Calculated properties

AlCu2InO4 in P2/m | DFT-PBE | ⟨d⟩ from the Al site to its 6 NNs: 1.974 Å
monoclinic ScAlSi2O7 in C2 | DFT-PBEsol | ⟨d⟩ from the Al site to its 6 NNs: 1.931 Å
monoclinic ordered Y3Sc0.5Al0.5N4 in C2/m | DFT-PBEsol | ⟨d⟩ from the Al site to its 6 NNs: 2.253 Å
monoclinic aluminum indium nitride (Al5InN6) in P2/m | DFT-PBE | ⟨d⟩ from the Al site to its 6 NNs: 2.077 Å
monoclinic ordered Al0.5In0.5GaO3 in Cm | DFT-PBE | ⟨d⟩ from the Al site to its 6 NNs: 1.983 Å
CuAlCl2Br2 in Cm | PBE+D3(BJ) | ⟨d⟩ from the Al site to its 6 NNs: 2.442 Å
monoclinic yttrium scandium aluminum nitride (YSc4AlN6) in Cm | DFT-r2SCAN | ⟨d⟩ from the Al site to its 6 NNs: 2.195 Å
monoclinic ordered Al0.5In0.5N in Pm | DFT-PBEsol | ⟨d⟩ from the Al site to its 6 NNs: 2.112 Å
Nb4AlN5 in C2/m | DFT-PBE | ⟨d⟩ from the Al site to its 6 NNs: 2.052 Å
ScAlN2 in P2/m | DFT-PBEsol | ⟨d⟩ from the Al site to its 6 NNs: 2.101 Å
monoclinic yttrium scandium aluminum nitride (YSc6AlN8) in Pm | DFT (LDA) | ⟨d⟩ from the Al site to its 6 NNs: 2.176 Å